Ce₂O₆ZnZr in Fm-3m, cubic
functional: LDA+U
magnetic moment: 0.20 Bohr magnetons per atom

CrMnV2O7 in C2
functional: r²SCAN
magnetic moment: 0.82 Bohr magnetons per atom

CrN₃TaW in P3m1, trigonal
functional: r²SCAN
magnetic moment: 0.35 Bohr magnetons per atom

AgCoFePb in F-43m, cubic
functional: GGA-PBE
magnetic moment: 1.08 Bohr magnetons per atom

Al2Ni in Fm-3m, on the lattice of Al2Cu
functional: GGA-PBEsol
magnetic moment: 0.00 Bohr magnetons per atom

Nb₂O₆Ti in P-3m1, trigonal
functional: GGA-PBEsol
magnetic moment: 0.03 Bohr magnetons per atom

CoPtFe2 in Pmmm
functional: WC
magnetic moment: 1.84 Bohr magnetons per atom

Ti3VO8 in Cmmm, -1.2% biaxial strain in the (100) plane
functional: GGA-PBEsol
magnetic moment: 0.08 Bohr magnetons per atom